Computed values

* tetragonal GeCu2O4 [I-42m]: PBE C33 65.70 GPa, C44 24.67 GPa
* rhombohedral Li4Ag2PbBi [R3m]: PBEsol C33 100.1 GPa, C44 18.30 GPa, Poisson's ratio (Hill) 0.316, vL (polycrystal) 3.130 km/s, speed of sound (shear waves, polycrystal) 1.625 km/s, Debye temperature from elastic wave velocities 204.4 K
* trigonal TaNb2C3 [P-3m1]: PBEsol C33 566.7 GPa, C44 264.5 GPa, Poisson's ratio (Hill) 0.221, vL (polycrystal) 7.849 km/s, speed of sound (shear waves, polycrystal) 4.699 km/s, Debye temperature from elastic wave velocities 696.2 K
* Ge5Si7 [P3m1]: PBEsol C33 193.9 GPa, C44 44.53 GPa, Poisson's ratio (Hill) 0.224, estimated Vickers hardness (empirical correlation) 8.559 GPa
* trigonal ordered In0.5Ga0.5Se [P-3m1]: LDA C33 34.91 GPa, C44 7.87 GPa, Poisson's ratio (Hill) 0.272
* rhombohedral Mg2AsI [R3m]: PBEsol C33 28.05 GPa, C44 5.61 GPa
* hexagonal GaVC2 [P63mc]: PBEsol C33 211.1 GPa, C44 46.87 GPa, Poisson's ratio (Hill) 0.351, vL (polycrystal) 7.038 km/s, speed of sound (shear waves, polycrystal) 3.368 km/s, Debye temperature from elastic wave velocities 492.3 K
* trigonal Al4N3P [P3m1]: PBEsol C33 275.7 GPa, C44 63.31 GPa
* trigonal Si2SnC [P31m]: r2SCAN C33 243.5 GPa, C44 66.11 GPa, highest Γ-point phonon frequency of the simulation cell 836.1 cm-1, Poisson's ratio (Hill) 0.219, vL (polycrystal) 6.948 km/s, speed of sound (shear waves, polycrystal) 4.167 km/s
* rhombohedral Sc2AlBiO6 [R3]: PBEsol C33 217.4 GPa, C44 77.11 GPa, highest Γ-point phonon frequency of the simulation cell 669.3 cm-1, energy of mixing ΔE_mix (reference states: Sc3BiO6 and Al3BiO6, both in space group R3) -11.81 meV per atom, Poisson's ratio (Hill) 0.295, vL (polycrystal) 6.598 km/s
* trigonal AlGa3N2P2 [P3m1]: PBEsol C33 255.9 GPa, C44 49.90 GPa, highest Γ-point phonon frequency of the simulation cell 666.4 cm-1
* trigonal Ti3CN2 [P-3m1]: PBE C33 500.7 GPa, C44 201.3 GPa
* BaSrTiO4 [I4mm]: PBEsol C33 198.7 GPa, C44 47.37 GPa, Poisson's ratio (Hill) 0.280, vL (polycrystal) 6.107 km/s, speed of sound (shear waves, polycrystal) 3.374 km/s, Debye temperature from elastic wave velocities 461.4 K
* Cd3Hg3Se5Te [P3m1]: PBEsol C33 79.26 GPa, C44 11.90 GPa, Poisson's ratio (Hill) 0.371
* LaYGeI2 [R3m]: LDA C33 34.54 GPa, C44 10.97 GPa, Poisson's ratio (Hill) 0.254
* hexagonal RbC8 [P6/mmm]: LDA C33 46.32 GPa, C44 5.09 GPa, Poisson's ratio (Hill) 0.222